Formula & Space group & Theory & Result \\
\hline
cubic Sr2OsH6 & Fm-3m & PBE & density 5.51 g/cm³; energy above competing phases -213 meV/atom; cohesive energy 3.38 eV/atom \\
scheelite-type lithium scandium tetrafluoride & - & r2SCAN & density 3.42 g/cm³; energy above competing phases -9 meV/atom; cohesive energy 5.42 eV/atom \\
monoclinic Na2SbBr5 & C2 & r2SCAN+rVV10 & volume 31.2 Å³/atom \\
orthorhombic CoAsP2 & Immm & r2SCAN+rVV10 & density 5.38 g/cm³; energy above competing phases 45 meV/atom; cohesive energy 4.19 eV/atom; states at Fermi level 0.01 per eV per atom \\
tetragonal LiV2Ru4As & P4/mmm & r2SCAN & shear modulus 110 GPa; Young's modulus 285 GPa \\
AuPS4 & P42/mcm & HSE06 & computed band gap 2.02 eV \\
hexagonal MoH2 (molybdenum dihydride) & P6_3mc & r2SCAN & density 7.83 g/cm³; energy above competing phases 65 meV/atom; cohesive energy 3.37 eV/atom; states at Fermi level 0.27 per eV per atom \\
rhombohedral Li5BC2 & R-3m & HSE06 & computed least direct gap 2.85 eV \\